First-principles data

Within r2SCAN+rVV10, OH adsorbed on α-cristobalite SiO2(101) with 2.4 OSiMe3 and 2.4 OH per nm² (non-dissociative adsorption, θ = 0.61 nm⁻²) (remark: not checked against measurements; one of several forms of this termination; at best metastable, as a reacted form is lower in r2SCAN+rVV10) is found to have an E_ads (negative for stable adsorption) of -0.68 eV.